Calculated properties

Calculations on antipolar orthorhombic Pbca ZrO2 with a lanthanum cation fraction of 12.5% and a compensating oxygen-vacancy concentration of 3.12% of O sites (clamped to the polar phase's (111) plane at 0% biaxial strain, in its own lowest orientation, one quasi-random Zr28La4O62 cell) with HSE06 on r2SCAN+rVV10 geometries (remark: not checked against measurements; the polar phase is strongly distorted) yield a HOMO energy relative to the polar Pca2_1 film, anion-aligned of -0.02 eV and a ΔE_CBM vs polar Pca21 film (anion alignment) of -0.03 eV.